Computed values

formula  symmetry  system  functional  remark  net atomic charge of N from Bader analysis, defect charge state +1 [e]
Al3GaP4  P-43m  nitrogen in an interstitial position, chemically ordered alloy  r2SCAN meta-GGA  this charge state isn't settled  -2.22